Calculated properties

Calculations on ordered Mg₀.₅Zn₀.₅S (P4̄m2, tetragonal) with PBEsol yield a V/N of 21 Å³/atom.
Calculations on SrCaAgBi (F4̄3m, cubic) with PET-OMAD-S (machine-learned potential) yield a V/N of 29 Å³/atom.
With r²SCAN, we obtain for Cu₂AsTe (P6̄m2, hexagonal) a V/N of 18 Å³/atom.
Calculations on AuLiCuPSe₄ (I4̄, tetragonal) (+1% uniaxial deformation along [001]) with PBEsol yield a V/N of 22 Å³/atom.
With HSE06+D3(BJ), we obtain for ZrVS₄ (P2/m, monoclinic) a V/N of 19 Å³/atom.
Calculations on MgYAu2Cd2 (P-3m1) with AM05 yield a V/N of 21 Å³/atom.
Calculations on Mg₂CuAlSe₄ (I4̄2m, tetragonal) with r²SCAN yield a V/N of 24 Å³/atom.
Calculations on Be₂ZnHgS₄ (P4̄2m, tetragonal) ((001)-plane biaxial strain: +1%) with LDA yield a V/N of 17 Å³/atom.